Calculated properties

Crystal	Symmetry	Functional	Result
tetragonal Ni₂Y₂Si₂I	I4/mmm, tetragonal	r2SCAN+rVV10	mean atomic volume 21 Å³/atom
Sr3Al2O5Te	P4/mmm	DFT (r2SCAN)	shear modulus μ 68 GPa; Young's modulus (Y) 168 GPa